{"formula": "SiMe3(OH) adsorbed on Si(100)-(2×1), with one OH and one H on each dimer, and every OH on the same side of the row", "case": "adsorbed without dissociation, 0.85/nm²", "xc": "r2SCAN+rVV10", "surface distortion energy [eV]": 0.09, "adsorbate strain energy (distortion/interaction analysis) [eV]": 0.02, "interaction energy of the strained adsorbate and surface in the distortion/interaction analysis [eV]": -0.94, "Ec^nl contribution to E_ads [eV]": -0.26}
{"formula": "SiH3(NMe2) adsorbed on amorphous Si3N4 with 4.3 NH2 and 4.3 NH per nm²", "case": "adsorbed without dissociation, 0.86/nm²", "xc": "r2SCAN+rVV10", "remark": "one small patch, and a learned potential made the glass; the surface is metastable, as it has a lower form", "surface distortion energy [eV]": 0.07, "adsorbate strain energy (distortion/interaction analysis) [eV]": 0.11, "interaction energy of the strained adsorbate and surface in the distortion/interaction analysis [eV]": -0.77, "Ec^nl contribution to E_ads [eV]": -0.34}